With PBEsol, we obtain for a (001) superlattice of anatase TiO2 and HfO2 (2 and 2 cation planes in turn, stress-free, space group P21/m, the ideal anatase cell's axes a ≤ b) (remark: not checked against measurements) a unit cell parameter a of 3.867 angstrom, a b lattice parameter of 3.912 angstrom, a lattice parameter c of 10.019 angstrom, a V/Z of 37.88 Å3 and a largest deviation of α, β or γ from 90° of 1.8 degrees.

With r2SCAN+rVV10, we obtain for h-BN-like Al0.75Sc0.25N with 2.08% La substitution on the cation sublattice, layers constrained to be planar (fully relaxed, single Al35Sc12LaN48 SQS) (remark: not checked against measurements) an a lattice parameter of 3.415 angstrom and a lattice constant c of 4.289 angstrom.

Calculations on Sn-doped polar orthorhombic (Pca2_1) Hf0.5Zr0.5O2 with Sn on 6.25% of the cation sites and uncompensated vacancies on 3.12% of the O sites (fully relaxed, single Hf15Zr15Sn2O62 SQS) with LDA (remark: not checked against measurements) yield an a lattice parameter of 5.217 angstrom, a unit-cell parameter b of 4.981 angstrom and a lattice constant c of 5.033 angstrom.

Calculations on wurtzite-type AlN with yttrium substituted on 33.3% of the cation sites ((0001) epitaxial film, +3% biaxial strain, alloy modeled by one Al32Y16N48 SQS) with LDA (remark: not checked against measurements) yield an a lattice parameter of 3.424 angstrom and a lattice constant c of 4.930 angstrom.

With r2SCAN+rVV10, we obtain for a rutile TiO2 supercell (8 formula units) with 1 Zr substituting for Ti (Cm phase, epitaxially strained in the (110) plane to match MoO2, ideal rutile parent axes ordered a ≤ b) (remark: not checked against measurements; for one orientation of the dopants) a unit cell parameter a of 4.781 angstrom, a b lattice parameter of 4.781 angstrom, a lattice parameter c of 2.781 angstrom, a V/Z of 31.75 Å3 and a largest deviation of α, β or γ from 90° of 2.3 degrees.

With r2SCAN+rVV10, we obtain for the 180° domain wall on (100) in tetragonal PbTi0.667Zr0.333O3 (one random arrangement of 180 sites) an a-axis lattice constant of the single-domain state of 3.964 angstrom and a monodomain lattice parameter c of 4.193 angstrom.

With r2SCAN+rVV10, we obtain for h-BN-like Al0.75Sc0.25N with 16.7% Y substitution on the cation sublattice, layers constrained to be planar (film constrained in plane to the (0001) net of the wurtzite phase, equibiaxial strain +3%, alloy modeled by one Al28Sc12Y8N48 SQS) (remark: not checked against measurements) an a lattice parameter of 3.452 angstrom and a lattice constant c of 4.508 angstrom.

With r2SCAN+rVV10, we obtain for polar orthorhombic (Pca21) Hf0.5Zr0.5O2 with Ge on 6.25% of the cation sites and Ti on 6.25% of the cation sites (fully relaxed, single Hf14Zr14Ge2Ti2O64 SQS) (remark: not checked against measurements) an a lattice parameter of 5.273 angstrom, a unit-cell parameter b of 4.993 angstrom and a lattice constant c of 5.040 angstrom.

With r2SCAN+rVV10, we obtain for wurtzite AlN with Mg on 16.7% of the cation sites and Si on 16.7% of the cation sites ((0001) film at +3% biaxial strain, one quasi-random Al32Mg8Si8N48 cell) (remark: not checked against measurements) an a lattice parameter of 3.210 angstrom and a lattice constant c of 4.884 angstrom.

With LDA, we obtain for anatase TiO2:Sc,Sb (2 Sc and 2 Sb at Ti sites, 8-formula-unit cell) (relaxed to zero stress, lowest-energy configuration sampled, SG P2221, axes as in ideal anatase, a ≤ b) (remark: not checked against measurements) a unit cell parameter a of 3.815 angstrom, a b lattice parameter of 3.815 angstrom, a lattice parameter c of 9.912 angstrom, a V/Z of 36.06 Å3 and a largest deviation of α, β or γ from 90° of 0.1 degrees.

With r2SCAN, we obtain for a random wurtzite Al0.917Y0.083N alloy an a_0 of 3.170 angstrom, a lattice constant c of 5.029 Å, an average Al-N nearest-neighbor distance of 1.904 angstrom and an average N-Y nearest-neighbor distance of 2.188 angstrom.

With r2SCAN, we obtain for rs-AlN with 16.7 cation% Zn and 16.7 cation% Si (fully relaxed, single Al32Zn8Si8N48 SQS) (remark: not checked against measurements) an a lattice parameter of 4.062 angstrom.